Calculated properties

1. gaseous RuBrCl3: PW6B95-D3(BJ)//ωB97X-D3(BJ) (remark: a ground state's spin is unsure) singlet–triplet gap (E_T − E_S) 25.2 kJ mol⁻¹, energy of the quintet relative to the singlet 21.8 kJ/mol